DFT results

Task: estimate the r²SCAN result for Cu4BiNa2O8 [P21/c, no. 14].
Answer: net spin moment 0.00 μB/atom

Task: estimate the r²SCAN result for In3Ni [Cm, no. 8].
Answer: net spin moment 0.00 μB/atom

Task: estimate the r²SCAN result for vanadium pentoxide [P4/nmm, no. 129].
Answer: net spin moment 0.00 μB/atom

Q: What does r²SCAN give for InP3N6 [I-42d]?
A: The net spin moment is 0.00 μB/atom.

Q: What does r2SCANh give for ordered Cs0.5K1.5Li2BaNiAs2S2 [Pmmn, no. 59]?
A: The net spin moment is 0.00 μB/atom.

Task: estimate the r²SCAN result for cobalt monoboride [Cmcm, no. 63] (remark: the magnetic order is undecided).
Answer: net spin moment 0.00 μB/atom

Q: What does r²SCAN give for ZrScLa2N4 [P2/m, no. 10]?
A: The net spin moment is 0.00 μB/atom.

Task: estimate the r²SCAN result for Re5W3Zr4 [R-3m, no. 166].
Answer: net spin moment 0.00 μB/atom

Task: estimate the r²SCAN result for Al2ZrSi [Pmma, no. 51].
Answer: net spin moment 0.00 μB/atom

Q: What does r²SCAN give for ordered CsBa0.5Ca0.5H3 [Fm-3m, no. 225]?
A: The net spin moment is 0.00 μB/atom.

Q: What does r2SCAN+rVV10 give for Na7O4H [P4/nmm, no. 129]?
A: The net spin moment is 0.00 μB/atom.

Q: What does HSE06 give for tetragonal zircon bismuth vanadate?
A: The net spin moment is 0.00 μB/atom.